{"compound": "RuPt2AgIr4", "space_group": "R-3m", "method": "MACE-MPA-0 (machine-learned potential)", "heat of formation [eV atom⁻¹]": 0.5}
{"compound": "CoFe", "space_group": "No. 12", "system": "+3% biaxial strain in the (001) plane", "method": "rMS-RPBEl", "magnetic moment [Bohr magnetons per atom]": 2.1, "measured": "unstrained CoFe (Pm-3m): saturation moment per atom = 2.4 μB (nearly complete atomic order)"}